Simulation summary

Q: What does DFT-r2SCAN give for CaLa4Pt4 (space group I4/m)?
A: The nearest neighbours (La–Pt) is 2.91 Å and the nearest neighbours (Ca–Pt) is 2.98 Å.

Task: estimate the r2SCAN+rVV10 result for SnBi2Te (space group P4/nmm).
Answer: colour CIELAB (L*) 91, colour CIELAB (a*) 1, colour CIELAB (b*) 0.00 and colour CIELAB (C*) 1

Task: estimate the DFT-r2SCAN result for Ba$_{3}$PtGa$_{3}$ (space group C2/m, No. 12).
Answer: states at the Fermi level 0.46 per eV per atom

Task: estimate the DFT-r2SCAN result for Tl$_{2}$AlF$_{5}$ (space group Cmcm, No. 63).
Answer: mean Bader charge (Tl) 0.89 e, mean Bader charge (Al) 2.64 e and mean Bader charge (F) -0.88 e